Formula  System  Functional  Remark  Result
IrO2 on Ir(111)  -  RPBE//rev-vdW-DF2  the same calculation in rev-vdW-DF2 missed its lab check on binding energies  free energy of adsorption with harmonic vibrational contributions at 200 °C and 10 Pa -1.74 eV; free energy of adsorption with harmonic vibrational contributions at 300 °C and 10 Pa -1.46 eV; free energy of adsorption with harmonic vibrational contributions at 400 °C and 10 Pa -1.19 eV
amorphous In-Ga-Zn oxide (In:Ga:Zn = 1:3:2)  Ga atom (neighbours O at 1.85, 1.95, 2.05 and 2.07 Å; H at 1.55 Å; nearest metal Ga at 3.06 Å; 1.55 Å from the defect) at interstitial H (charge -1; as H on metal; nearest metals Ga at 1.5 Å, Zn at 2.6 Å, Ga at 3.0 Å, Ga at 3.0 Å and Ga at 3.1 Å)  LAK ΔSCF on r2SCAN geometries  not checked against measurements; a learned potential made the glass; usually not the lowest form at this charge; without the cell's charged background, about 0.2 eV higher per unit of positive charge  Ga 2p binding energy relative to the average for gallium in the defect-free film -0.32 eV